DFT results

With r²SCAN on HSE06 geometries, we obtain for Ti on Hf's site next to Y on Hf's site in HfO2 (Pca21) (charge 0, spin 1/2, about C1 symmetry, nucleus: Hf with 7 O at 2.08 to 2.20 Å, 2.13 Å from the atom with the most spin) (remark: hardly checked against measurements for such a metal; a lower, rearranged state exists; the electron may be partly the host's own; the isotropic part lacks core polarization) an isotropic hyperfine coupling constant of ¹⁷⁷Hf of -17.2 MHz and a ¹⁷⁷Hf dipolar HFC A_dip (A∥ = A_iso + 2A_dip) of -0.47 MHz.